With r²SCAN, we obtain for Ga4 La3 Si2 (No. 12) a plasma frequency of 3.36 eV, a rms Fermi velocity of 5.85 ×10⁵ m/s, a resistivity times mean free path of 26.2 ×10⁻¹⁶ Ω m², a lowest plasma frequency of 2.71 eV, a highest plasma frequency of 3.69 eV and a resistivity times mean free path along best axis of 22.3 ×10⁻¹⁶ Ω m². With r²SCAN, we obtain for Cr1 Cu1 Rh6 (No. 123) a plasma frequency of 4.65 eV, a rms Fermi velocity of 3.29 ×10⁵ m/s, a resistivity times mean free path of 8.61 ×10⁻¹⁶ Ω m², a lowest plasma frequency of 3.95 eV, a highest plasma frequency of 4.96 eV and a resistivity times mean free path along best axis of 7.65 ×10⁻¹⁶ Ω m². With r²SCAN, we obtain for Fe1 Nb2 Si3 (No. 194) a plasma frequency of 2.75 eV, a rms Fermi velocity of 3.46 ×10⁵ m/s, a resistivity times mean free path of 24.5 ×10⁻¹⁶ Ω m², a lowest plasma frequency of 2.55 eV, a highest plasma frequency of 3.11 eV and a resistivity times mean free path along best axis of 18.0 ×10⁻¹⁶ Ω m². With r²SCAN, we obtain for Cr1 Ga2 Pt8 (No. 12) a plasma frequency of 2.62 eV, a rms Fermi velocity of 2.38 ×10⁵ m/s, a resistivity times mean free path of 19.2 ×10⁻¹⁶ Ω m², a lowest plasma frequency of 2.24 eV, a highest plasma frequency of 2.86 eV and a resistivity times mean free path along best axis of 16.3 ×10⁻¹⁶ Ω m².